Simulation summary

Zn4MgO5 (Cm, no. 8) (under biaxial strain of -1% in the (100) plane) was studied in AM05, where its electron effective mass equals 0.19 electron masses.
GeHfO4 (P321, no. 150) was studied in r2SCAN, where its electron effective mass equals 0.62 electron masses.
Within PBE, AlIn3P4 (P-43m, no. 215) (under biaxial strain of -2.4% in the (001) plane) is found to have an electron effective mass of 0.10 electron masses.
NbTaY2O8 (P2, no. 3) was studied in PBEsol, where its electron effective mass equals 3.02 electron masses.
SbI3Cl8 (P-1) (+1% uniaxial strain along [100]) was studied in PBE+D3 (remark: doubtful), where its electron effective mass equals 2.51 electron masses.
Cd7ZnS8 (P3m1) (+1.6% biaxial strain in the (11-20) plane, other dimensions held) was studied in LDA, where its electron effective mass equals 0.10 electron masses.
Al2InSc2N5 (I4/mmm, no. 139) was studied in PBEsol, where its electron effective mass equals 0.27 electron masses.
Within optB88-vdW, In2CuLiTe4 (I-4, no. 82) (under biaxial strain of +2% in the (001) plane) is found to have an electron effective mass of 0.09 electron masses.